## In-Ga-Zn oxide (amorphous, 2:1:3 metal atomic ratio), In atom (neighbours O at 2.07, 2.20, 2.25 and 2.36 Å; H at 1.76 Å; nearest metal In at 3.29 Å; 1.76 Å from the defect) at an O vacancy holding two H (charge 0; as two H on metals; the missing O was bonded to 3 In and 1 Zn; nearest metals In at 2.0 Å, Zn at 2.3 Å, In at 2.5 Å, In at 2.5 Å and Zn at 2.6 Å)
LAK ΔSCF on r²SCAN geometries results
remark: not checked against measurements; a learned potential made the glass
In 3d XPS binding energy shift vs. the mean over In atoms in the defect-free film: 0.30 eV

## amorphous HfO2 on amorphous InGa3Zn2O8, In atom (bonded to 5 O at 2.07 to 2.33 Å; 2.9 Å from the defect's centre; 2.2 Å into the amorphous InGa3Zn2O8 from the interface) at a Ga vacancy with added 2 H (charge -1; 2.9 Å into the amorphous InGa3Zn2O8 from the interface) in a stack
r²SCAN ΔSCF on HSE06 geometries results
remark: atoms' shifts narrowly missed their lab check; one small model of the interface; includes a wider rearrangement of the stack
In 3d core-electron binding energy shift (ΔCEBE), zeroed at the interior average of the amorphous InGa3Zn2O8 film without the defect: -0.02 eV

## amorphous oxide of In and Ga in the atomic ratio 3:1, In atom (with a share of the trapped electrons; neighbours O at 2.24, 2.25, 2.30 and 2.33 Å; nearest metal In at 3.01 Å; 1.65 Å from the defect) at an O vacancy (charge 0; the missing O was bonded to 3 In and 1 Ga; nearest metals In at 1.7 Å, In at 2.0 Å, Ga at 2.4 Å, In at 2.7 Å and In at 3.6 Å)
HSE06 ΔSCF on r²SCAN geometries results
remark: not checked against measurements; a learned potential made the glass
In 3d XPS binding energy shift vs. the mean over In atoms in the defect-free film: -0.12 eV

## amorphous oxide of In and Ga in the atomic ratio 1:2, random atom, pristine
r²SCAN ΔSCF results
remark: not checked against measurements; a learned potential made the glass
In 3d core-level shift (CLS) averaged over 16 sites and referenced to the mean In binding energy in the defect-free film: 0.04 eV
ΔBE(In 3d) relative to the In mean in the defect-free film (min of 16 sites): -0.39 eV
In 3d BE shift vs. the defect-free film's In mean (highest of 16 sites): 0.47 eV
1-standard-deviation spread of the In 3d XPS chemical shift over 16 sites: 0.26 eV
mean In 3d core-level binding-energy shift over the 6 sites bonded to 5 O (relative to the In mean in the defect-free film): 0.14 eV
mean In 3d core-level binding-energy shift over the 9 sites bonded to 6 O (relative to the In mean in the defect-free film): 0.00 eV

## In-Ga-Zn oxide (amorphous, 2:3:1 metal atomic ratio), In atom (with a share of the trapped electrons; neighbours O at 2.19, 2.19, 2.32 and 2.42 Å; nearest metal Ga at 2.59 Å; 1.88 Å from the defect) at an O vacancy (charge 0; the missing O was bonded to 2 In, 1 Ga and 1 Zn; nearest metals In at 1.9 Å, Ga at 2.2 Å, Zn at 2.4 Å, In at 2.8 Å and Ga at 3.5 Å)
LAK ΔSCF on r²SCAN geometries results
remark: not checked against measurements; a learned potential made the glass
In 3d XPS binding energy shift vs. the mean over In atoms in the defect-free film: -0.19 eV

## a-Al2O3/a-In3GaZn2O8 stack, In atom (bonded to 6 O at 1.99 to 2.46 Å; 3.6 Å from the defect's centre; 6.6 Å into the amorphous In3GaZn2O8 from the other interface) at an O vacancy (charge +2; 6.8 Å into the amorphous In3GaZn2O8 from the interface) in a stack
r²SCAN ΔSCF on HSE06 geometries results
remark: atoms' shifts narrowly missed their lab check; one small model of the interface; includes a wider rearrangement of the stack; an unsure alignment
In 3d core-electron binding energy shift (ΔCEBE), zeroed at the interior average of the amorphous In3GaZn2O8 film without the defect: 0.27 eV